Calculated properties

We ran r²SCAN on cubic ZnNi₃S₄ in P4̄3m and found that its formation energy from the elements is -0.32 eV/atom. When hexagonal HfTe₂ in P6₃mc is calculated with MACE-MPA-0 (machine-learned potential) (remark: doubtful: it includes the strain energy of another functional's geometry), the formation energy from the elements is -0.85 eV/atom.